Compound  Symmetry  System  Method  Remark  Result
isolated Ag adatom on clean m-HfO$_{2}$($\bar{1}$11)  -  -  r²SCAN+rVV10  this method missed its lab check on metal adatoms  adsorption energy from the free atom (negative if bound) -0.984 eV
galena (PbS)  Fm-3m  B on Pb's site  r²SCAN+rVV10 with HSE06 band edges  this method missed its lab check  highest stable charge 1 e; lowest stable charge 0.00 e
Zn$_{2}$SnO$_{4}$ (P$_{4122}$):Ti_Sn 25%, 3.1×10²¹ cm⁻³  -  periodic dopants in the neutral charge state, lattice vectors of the r2SCAN-relaxed undoped host, spin-orbit effects omitted  r2SCAN  not checked against measurements  computed band gap of the undoped host 2.006 eV; computed gap between the doped cell's filled and empty bands (at the sampled k-points) 2.299 eV
amorphous InGaZnO$_{4}$ generated with a cooling rate of 3 K/ps  -  Ga atom (bonded to 4 O; 3.65 Å from the defect) at an O vacancy (charge +2; the missing O was bonded to 2 In and 1 Ga; nearest metals Ga at 2.3 Å, In at 2.5 Å, Zn at 2.6 Å, In at 2.9 Å and Zn at 3.2 Å)  LAK on r²SCAN geometries  such values missed their lab check; a learned potential made the glass; includes a lasting rearrangement of the glass  quadrupole coupling C_Q of ⁷¹Ga 13.1 MHz